DFT results

reduced-density amorphous InGaZnO4 (ρ = 5.24 g cm⁻³), O atom (neighbours Zn at 2.04 Å (which has 4 O), Zn at 2.05 Å (4 O), Zn at 2.13 Å (4 O), In at 2.16 Å (5 O); 3.33 Å from the defect) at an O vacancy holding one H (charge +1; as H on metal; the missing O was bonded to 2 Ga and 1 Zn; nearest metals Ga at 1.9 Å, Zn at 2.7 Å, Ga at 3.1 Å, Zn at 3.2 Å and Ga at 3.3 Å); r2SCAN (remark: such values missed their lab check; a learned potential made the glass; the sign means little, as η is near 1); C_Q (e²qQ/h) of ¹⁷O: -2.10 MHz; η (EFG): 0.91